Simulation summary

F/Si(100)-(2×1) with F-Si-Si-F dimers, etch step (*Si)SnF3 + HF(g) → *SiH + SnF4(g) (HF breaking the last Sn-Si back bond; once the site has reacted with 2 F2; Sn in place of the reacting Si atom), cell area 1.18 nm²; transition-state theory on rev-vdW-DF2//r²SCAN+rVV10 (remark: r2SCAN+rVV10 missed its lab check on barriers); log10 of the rate of crossing the barrier in s⁻¹ (from the gas at 1 Torr, per free site, 25 °C) -20.6; log10 of the rate of crossing the barrier in s⁻¹ (from the gas at 1 Torr, per free site, 250 °C) -10.6; log10 of the rate of crossing the barrier in s⁻¹ (from the gas at 1 Torr, per free site, 600 °C) -5.2; log10 of the rate constant of crossing the barrier in s⁻¹ (from the adsorbed state, 25 °C) -16.2; log10 of the rate constant of crossing the barrier in s⁻¹ (from the adsorbed state, 250 °C) -4.0; log10 of the rate constant of crossing the barrier in s⁻¹ (from the adsorbed state, 600 °C) 2.6